First-principles data

When MgPd2 (I4/mmm) is calculated with r2SCAN, the electric field gradient (EFG) V_zz at magnesium nuclei is 0.02 ×10²¹ V/m², the electric field gradient (EFG) V_zz at palladium nuclei is 2.00 ×10²¹ V/m², the Pd-site field-gradient asymmetry parameter is 0.00, the magnitude of C_Q(Pd) is 31.9 MHz and the highest NQR transition frequency for Pd is 9.56 MHz.